First-principles data

ordered In0.3Ga0.1Al0.6As0.6Sb0.4 (space group C2) by DFT (PBEsol) -> V/N 26.9 Å3/atom
LaSiNbO6 (space group P-31c) by SevenNet-l3i5 (machine-learned potential) -> bulk modulus 152 GPa
Ga5Ir2Ba (space group Immm) by DFT (PBEsol) -> bulk modulus 56 GPa
AuCo2Sn2 (space group Pmma) by mBEEF (remark: doubtful: the cells may be in different spin or electronic states, so their differences needn't come from the stated change) -> electronic density of states near the Fermi level (within about 0.2 eV) 0.466 states/eV per atom, spin polarisation in the vicinity of the Fermi level -15.28 %, largest on-site spin moment 1.192 μ_B
RhTiP (space group Pnma) by OFR2 -> calculated VBM–CBM gap 0.00 eV
WTl3O3F3 (space group R3), at a pressure of 2 GPa by r2SCAN meta-GGA -> calculated lowest direct bandgap 3.676 eV
ordered Ga0.5Al0.5As0.5Sb0.5 (space group P2/m), with the lattice vectors of GaAlPSb by r2SCAN meta-GGA -> calculated VBM–CBM gap 0.00 eV
AlSc5 (space group P-62m) by DFT (PBEsol) -> formation enthalpy -0.11 eV/atom
BeAu2F4 (space group I-42m) by TASK -> CBM effective mass 0.67 mₑ
Na2MgGeS4 (space group I-42m) by PET-MAD-S 1.6+D3(BJ) (machine-learned potential) -> V/N 19.9 Å3/atom
NaCl-type HfC by r2SCAN meta-GGA (remark: without LO-TO splitting) -> highest Γ-point phonon frequency 420 cm-1
Sn2Mn2Lu (space group I4/mmm) by PBEsol+DMFT (remark: not the ground state) -> largest lasting magnetic moment of any d shell in the paramagnetic regime 3.494 μ_B, max. d-shell μ_inst 3.644 μ_B
PtVTiSe6 (space group Cm) by MS-B86bl -> magnetic moment per atom 0.12 μB per atom
ZnPbMg2Te4 (space group Pm), uniaxial strain ε = +1% along [100] by PET-MAD-S 1.6 (machine-learned potential) -> V/N 34.5 Å3/atom
purple plague (AuAl2) (space group Fm-3m), +2% biaxial strain in the (111) plane by DFT-LDA -> electronic density of states near the Fermi level (within about 0.2 eV) 0.308 states/eV per atom, Fermi-surface average of v_F 10.49 10⁵ m/s, E(ε) − E(0) 8.086 meV per atom, mean in-plane stress σ_∥ (positive = tensile) 3.929 GPa
Ta2ZnO6 (space group P42/mnm) by MACE-MPA-0 (machine-learned potential) -> formation enthalpy -2.71 eV/atom
AgLiC2 (space group P-6m2) by DFT (PBEsol) -> bulk modulus 45 GPa
NiCo2W (space group P4/mmm) by DFT (PBEsol) -> bulk modulus 297 GPa
P2Te3 (space group C2/m) by vdW-DF2 -> V/N 30.7 Å3/atom
CuNi4Pt3 (space group I4/mmm), at a pressure of 5 GPa by HSE06 hybrid DFT -> magnetic moment per atom 0.52 μB per atom
Rb3SbO4 (space group Imm2) by HSE06 hybrid DFT -> D_calc 3.671 g/cm³, mean nearest-neighbour distance 2.172 Å, lattice parameter a 6.543 Å, cell length b 8.862 Å, lattice parameter c 6.899 Å, average Rb-site bond length (first coordination sphere) 3.131 Å
Sn2NiCu4Ag (space group Pmm2), uniaxial strain ε = -3% along [010] by DFT (PBEsol) -> electronic density of states near the Fermi level (within about 0.2 eV) 0.335 states/eV per atom, E(ε) − E(0) 5.508 meV per atom, σ_uniaxial (tensile > 0) -4.374 GPa
PdTe (space group Fm-3m) by optB88-vdW (remark: without LO-TO splitting) -> highest Γ-point phonon frequency 133 cm-1
Mg6SeS2Te3 (space group P31m), +1% (0001) biaxial strain by HSE06 hybrid DFT -> lattice parameter a 7.559 Å, lattice parameter c 6.962 Å, D_calc 3.238 g/cm³, mean nearest-neighbour distance 2.564 Å, shortest Te–X distance (X in the first shell) 2.735 Å, largest Te–ligand distance in the first coordination shell 2.808 Å